## rhombohedral V2Pd2C in R-3m, neutral B interstitial defect, 35-atom supercell
HSE results
DOS near E_F (about ±0.4 eV): 0.605 states/eV per atom